Computed values

compound & symmetry & system & functional & remark & result \\
\hline
S at the coincidence interface of Ru(0001) with Ti-terminated TiN(111) & - & one solute atom per 1.01 nm², matched at 16:13 surface cells, rotated by 13.9°, TiN strained by 0.3% and 0.3% & DFT (PBEsol) & the same calculation in r2SCAN missed its lab check; an idealized interface, with no sites tried inside the TiN; the conductor would break within itself first & free-surface minus interface segregation energy per solute atom (Rice-Wang, negative = embrittling), with the solute on the Ru fracture surface -2.68 eV \\
monoclinic HfO$_2$ & P2$_1$/c, #14 & $\mathrm{Sn_{Hf}}$ center, total magnetic moment 0 μB for q = 0 and 1 μB for q = -1 & HSE06 hybrid DFT & one charge is never the lowest (negative U); such energies were too low in their lab check & vertical optical ionization energy, electron to the conduction band, initial charge state -1 2.29 eV \\
a-InGaZnO (In:Ga:Zn = 3:1:2) & - & Zn atom (neighbours O at 1.91, 1.93, 1.98 and 1.99 Å; nearest metal In at 3.00 Å), defect-free, melt-quenched sample 2 & r²SCAN ΔSCF & not checked against measurements; a learned potential made the glass & Zn 2p binding energy relative to the average for zinc in the defect-free film -0.09 eV \\
gaseous Ge(O)H2 & - & name: dihydridooxogermanium & binary-encounter-Bethe (BEB) theory on Hartree-Fock orbitals with an ωB97M-V threshold & - & σ$_{max}$ (total electron-impact ionization) 5.98 Å² \\
hexagonal GaN & - & $\mathrm{B_{N}}$ center & r²SCAN with HSE06 band edges & an unsure finite-size correction; the host's gap may be too narrow & (4+/0) defect level above the top of the valence band 1.15 eV; (4+/0) defect level below the bottom of the conduction band 2.06 eV \\
Ni2ZrAl & Fm-3m & (110) top surface, current in that plane and perpendicular to [1-10], single crystal with fully diffuse surfaces & RPBE + a Boltzmann size-effect model & not checked against measurements; its bulk resistivity comes from a calculation that missed its lab check; the lattice has imaginary phonons at 295 K in one or more functionals & square-wire resistivity at 295 K and 5 nm linewidth 69.0 μΩ cm; square-wire resistivity at 295 K and 10 nm linewidth 64.2 μΩ cm; square-wire resistivity at 295 K and 20 nm linewidth 61.7 μΩ cm \\
low-density a-InGaZnO$_4$ (ρ = 4.75 g/cm³) & - & In atom (bonded to 5 O at 2.09 to 2.31 Å), defect-free, melt-quenched sample 2 & HSE06 on r²SCAN geometries & such values missed their lab check, which had only other elements; a learned potential made the glass & quadrupole coupling constant C_Q of ¹¹⁵In -158 MHz \\
a-InGaZnO (In:Ga:Zn = 2:2:1) & - & O atom (bonded to 1 In and 2 Ga at 1.84 to 2.11 Å), defect-free, melt-quenched sample 4 & LAK on r²SCAN geometries & such values missed their lab check; a learned potential made the glass & oxygen-17 quadrupolar coupling C_Q 6.29 MHz \\